Computed values

Y3Sc2Al3O12 in Ia-3d | r2SCAN+D3 | calculated direct band gap 4.99 eV [observed: band gap = 6.0 eV (garnet, 298 K)]